Calculated properties

Se on P's site next to interstitial H in zinc-blende InP (space group F-43m) (charge 0, atom: In with 1 H at 1.90 Å, 3 P at 2.54 Å and 1 Se at 3.13 Å, 1.9 Å from the defect) was studied in r²SCAN, where its ground-state Bader charge of In equals 0.87 e and its In Bader charge variation ΔQ with respect to the perfect lattice equals 0.05 e.